Computed values

| formula | space group | functional | E_form [eV atom⁻¹] |
|---|---|---|---|
| YSc4GaN6 | Pmmm, No. 47 | PBEsol | -1.64 |
| V2Au | C2/m, No. 12 | HSE06 | -0.05 |